Crystal; Symmetry; Case; Theory; Remark; Result
the reaction Ru(acac)3* → Ru(acac)2* + acac* on Ru(0001) precovered with 15.7 Zn per nm²; -; 1.59 nm² cell, acac: acetylacetonate; RPBE//rev-vdW-DF2; "DFT didn't follow the whole path; it binds differently on the clean surface; the clean surface's value is doubtful"; energy of the transition state less that on the clean surface, both relative to the gas 1.58 eV
M-phase (P21/c) Hf0.5Zr0.5O2 (-111) film with 6 layers of metal ions and vacuum on both sides; -; Hf and Zr in alternate planes, with 2 H2O taken up on each face, doped with 2 La for Hf and 1 O vacancy per 44 Å² cell, dopants in the outermost cation layer at the face with the higher vacuum level before doping; r²SCAN+rVV10; "not checked against measurements; includes a lasting rearrangement of the host; sensitive to the arrangement of H; the k-mesh can miss a band edge"; "ionisation energy (face with the higher vacuum level before doping) 6.25 eV; ionisation energy (face with the lower vacuum level before doping) 6.57 eV; electron affinity (face with the higher vacuum level before doping) 1.91 eV; electron affinity (face with the lower vacuum level before doping) 2.23 eV; computed band gap (counting any surface states) 4.3 eV"
β2 phase of the otherwise clean InAs(001)-(2×4) surface; -; "reaction AsH2C(CH3)3(g) + Cl* → AsHC(CH3)3* + HCl(g) (exchange with a surface group; the molecule's H atom bonds to the surface group's Cl atom, and the rest of the molecule stays on the surface) at a surface In atom at the trench's edge, adjacent As-H group, surface supercell of 2.96 nm²"; r²SCAN+rVV10; the saddle may be that of another motion; "H-Cl distance at the transition state (a bond that the reaction forms) 1.31 Å; As-H distance at the transition state (a bond that the reaction breaks) 3.11 Å; In-Cl distance at the transition state (a bond that the reaction breaks) 3.00 Å; lower bound on the transition state's imaginary frequency 149 cm-1"
tetragonal rutile tin dioxide; -; Ru_Sn, charge +1, spin 3/2, about D2h symmetry, nucleus: Ru with 6 O at 1.95 to 1.98 Å, part of the defect and with the most spin; DD-PBE0 on HSE06 geometries; "transition-metal guests' couplings missed their lab check; the orbital term is left out, and may be large"; "isotropic ¹⁰¹Ru hyperfine coupling a 69.0 MHz; axial ¹⁰¹Ru hyperfine coupling b (A∥ = a + 2b) -1.48 MHz"
parallel bilayer of H-WTe2 on ZrS2 sliding from AbC AbA to AbC BcB stacking; -; stacking listed bottom to top, anions in uppercase, layers strained to a common in-plane lattice constant; r²SCAN+rVV10; not checked against measurements; "lattice constant 3.604 Å; biaxial strain of the ZrS2 layer -1.99 %; biaxial strain of the H-WTe2 layer 1.78 %"
interstitial O in amorphous InGaZnO4 (cooled at 270 K/ps); -; at a site where it rests at charge 0 as a peroxide ion, with O bonded to Zn at 2.00 Å, In at 2.09 Å, and O bonded to In at 2.12 Å, Zn at 2.27 Å, Zn at 2.32 Å, Fermi level at the conduction band minimum, against ½O2; HSE06 (relaxed in HSE06); "a learned potential made the glass; not checked against measurements, and a related check on crystals missed; one site in one model; includes a lasting rearrangement of the glass"; formation energy (charge -2) -1.83 eV
amorphous In-Zn-O with In:Zn = 2:1; -; "In atom (bonded to 5 O; 3.96 Å from the defect) at interstitial H (charge -1; as H on metal; nearest metals Zn at 1.6 Å, Zn at 2.4 Å, In at 2.7 Å, In at 3.3 Å and In at 3.4 Å)"; HSE06 on r²SCAN geometries; "such values missed their lab check, which had only other elements; a learned potential made the glass; usually not the lowest form at this charge"; quadrupole coupling C_Q of ¹¹⁵In -244 MHz
α-cristobalite SiO2(101) with 4.9 single silanols per nm², after adding 2.5 HF per nm²; -; one impact of a neutral 25 eV Ar atom, incident along the normal, on a line that passes 1.30 Å from O 1.1 Å below the top and 0.26 Å from Si 2.1 Å below the top, slab at 0 K, depths below the host's highest atom, negative above it; r²SCAN molecular dynamics; one trajectory, not a mean; "distance from the projectile to its nearest atom (at 38.7 fs) 1.82 Å; distance from the projectile to its nearest atom (at 44.7 fs) 1.64 Å; distance from the projectile to its nearest atom (at 80.7 fs) 2.29 Å; distance from the projectile to its nearest atom (at 101.7 fs) 2.72 Å; distance from the projectile to its nearest atom (at 121.2 fs) 2.83 Å; distance from the projectile to its nearest atom (at 160.2 fs) 3.40 Å"
[Y(C2HO4)(H2O)6]²⁺ complex in water; -; "square antiprismatic, singlet, ligand bound by 2 carboxyl O, protonated at carboxyl O; ligand, in any protonation state: oxalate"; ωB97M-V/SMD//B3LYP-D4 with no outer waters; -; "intrinsic atomic orbital charge on Y 1.50 e; intrinsic atomic orbital charge on the oxalate ligand -0.59 e; mean intrinsic atomic orbital charge per water ligand 0.18 e; intrinsic atomic orbital charge on the most positive H 0.445 e"
a-Ga2O3; -; "O atom (neighbours Ga at 1.78 Å (which has 4 O), Ga at 1.81 Å (4 O); 3.04 Å from the defect) at an O vacancy with one H 2.5 Å away (charge -1; as H on metal; the missing O was bonded to 3 Ga; the metals nearest to the vacant site are Ga at 1.1 Å, Ga at 1.6 Å, Ga at 2.5 Å, Ga at 3.1 Å and Ga at 3.4 Å)"; LAK on r²SCAN geometries; "such values missed their lab check; a learned potential made the glass; metals trap two of the electrons; the sign means little, as η is near 1"; "quadrupole coupling C_Q of ¹⁷O 4.94 MHz; field-gradient asymmetry η 0.94"
gaseous MnI(CO)2; -; name: dicarbonyliodomanganese; binary-encounter-Bethe (BEB) theory on G0W0 levels//ωB97X-D3(BJ); not checked against measurements; "total electron-impact ionization cross section at 8 eV 0.0635 Å²; total electron-impact ionization cross section at 10 eV 0.704 Å²; total electron-impact ionization cross section at 12 eV 2.07 Å²; total electron-impact ionization cross section at 15 eV 3.97 Å²; total electron-impact ionization cross section at 20 eV 6.81 Å²; total electron-impact ionization cross section at 30 eV 11.2 Å²"
N vacancy near the interface of Si3N4 on the polar faces of GaN; -; Si3N4/GaN interface 1, gallium-polar (0001) orientation of the GaN, 1.4 Å into the GaN; HISS; "one site in one model; a lower state of another sort isn't counted; the same calculation in HSE06 missed its lab check"; transition level above valence band of GaN (0/-1) 3.72 eV
cubic diamond (carbon); -; Be_C-Be_C complex, charge 0, spin 1, about C3v symmetry, nucleus: C with 4 C at 1.51 to 1.55 Å, 1.51 Å from the atom with the most spin, mean of 3 alike; DD-PBE0 on HSE06 geometries; -; "isotropic ¹³C hyperfine coupling a -5.07 MHz; axial ¹³C hyperfine coupling b (A∥ = a + 2b) 0.73 MHz; net spin on the atom (in its Voronoi cell) 0.001 electrons"
hydrogen-occupied oxygen vacancy (one H) in a-In-W-Zn-O, metal atomic ratio In:W:Zn = 3:1:2; -; H attached to both W (1.93 Å) and In (1.96 Å), 2.38 Å from the closest O, charge state q = +1; DFT (r2SCAN); "a learned potential made the glass; this method's wavenumbers just missed their lab check"; "highest harmonic wavenumber of H 1321 cm-1; Bader charge of H -0.45 e"
NaCl; Fm-3m; in shear on (001) along [110], other stresses relaxed; HSE06 on r²SCAN geometries; on a coarse k-mesh that may miss the band edges; band gap (at r2SCAN's highest stress) 5.76 eV
zinc-blende GaAs; F-43m; N migration by the interstitial mechanism, path: the lowest for long-range travel, charge -1; DFT-PBEsol; -; migration barrier 1.42 eV
H-covered 4H-SiC(0001) with one adatom bound to each topmost Si; -; etch step (*C)3Si• + Br2(g) → (*C)3SiBr + Br(g) (the dangling bond taking Br from Br2), simulation cell of 0.98 nm²; RPBE//r²SCAN+rVV10; "not checked against measurements; on the hexagonally stacked one of this polytype's two terraces"; desorption energy of the gaseous product 0.14 eV
bare GaN(10-10); -; "F atom (bonded to Ga of the surface; F-surface Ga 1.78 Å) of reacted NF3 (split into N2 (with N from the slab, on Ga) and 3 × F (on Ga)), coverage 1.01 per nm²"; r²SCAN ΔSCF on r²SCAN+rVV10 geometries; "not checked against measurements; other products may be lower"; "core-level F 1s binding-energy shift (relative to F bonded to N in gaseous NF3) -6.56 eV; initial-state part of the F 1s shift (relative to F bonded to N in gaseous NF3) -4.70 eV; final-state (screening) part of the F 1s shift (relative to F bonded to N in gaseous NF3) -1.86 eV"
diamond cubic Si; Fd-3m; Au on Si's site next to N on Si's site, net spin 1 μB at charge +1 and 2 μB at charge 0; DD-r²SCAN; the spin is unsure; "mass-weighted displacement ΔQ between the charge states (+1/0) 1.58 amu^½ Å; largest displacement of an atom between the charge states (+1/0) 0.09 Å"
monoclinic zirconium dioxide; P21/c, No. 14; Sc_Zr-Va_O complex, charge 0, spin 1/2, on the O site with 3 Zr at a mean 2.09 Å, about C1 symmetry, nucleus: Sc with 6 O at 2.06 to 2.22 Å, part of the defect, 4.16 Å from the atom with the most spin; PBEsol on HSE06 geometries; transition-metal guests' couplings missed their lab check; "isotropic ⁴⁵Sc hyperfine coupling a 39.7 MHz; axial ⁴⁵Sc hyperfine coupling b (A∥ = a + 2b) 7.31 MHz"
hexagonal lanthana; P-3m1, No. 164; Ge_La-N_O complex, charge +1, spin 1/2, on the O site with 4 La at a mean 2.39 Å, about C1 symmetry, nucleus: La with 6 O at 2.33 to 2.64 Å and 1 N at 3.26 Å, 3.26 Å from the atom with the most spin; hybrid DFT (HSE06); "this charge is never the stable one; the isotropic part lacks core polarization"; "isotropic ¹³⁹La hyperfine coupling a -5.60 MHz; axial ¹³⁹La hyperfine coupling b (A∥ = a + 2b) 0.88 MHz"
amorphous In-Ga-Zn-O (In:Ga:Zn = 4:2:3); -; O atom (of those within 4 Å) whose 1s level changes most at an O vacancy (charge 0); r²SCAN with a full core hole; "such values missed their lab check; a learned potential made the glass; some sites may ionize in a larger cell; some sites include a lasting rearrangement of the glass"; "centroid of the O K-edge absorption (over 528 to 548 eV, with 1 eV broadening, calibrated to ZnO's measured peak, mean over the 4 sites where it's bonded to 3 In and 1 Zn) 538.21 eV; centroid of the O K-edge absorption (over 528 to 548 eV, with 1 eV broadening, calibrated to ZnO's measured peak, mean over the 4 sites where it's bonded to 1 In, 1 Ga and 1 Zn) 538.78 eV; shift of the onset of the O K-edge absorption (relative to the same atom without the defect, mean over 23 sites) -0.27 eV; shift of the onset of the O K-edge absorption (relative to the same atom without the defect, lowest of 23 sites) -0.93 eV; shift of the onset of the O K-edge absorption (relative to the same atom without the defect, highest of 23 sites) 0.20 eV; scatter (1σ) of the shift of the onset of the O K-edge absorption (over 23 sites) 0.25 eV"
bare (10-10)-oriented wurtzite ZnO substrate; -; reaction MeOH → OMe* + H* (dissociative adsorption), A = 1.34 nm² per surface cell; r²SCAN+rVV10; -; "length of the new H-O bond in the product 0.97 Å; length of the new O-Zn bond in the product 1.86 Å"
solid Fe(C6H4NS)(C5H5); -; molecular crystal, space group Pnma, 4 formula units per primitive cell; r²SCAN+rVV10//rev-vdW-DF2; "the same calculation in rev-vdW-DF2 missed its lab check on differences between like compounds; melting and decomposition are ignored"; "log10 of the vapor pressure in Pa (25 °C) -2.8; log10 of the vapor pressure in Pa (75 °C) -0.1; log10 of the vapor pressure in Pa (125 °C) 1.9; log10 of the vapor pressure in Pa (175 °C) 3.4; sublimation temperature at a vapor pressure of 1 Torr 405 K"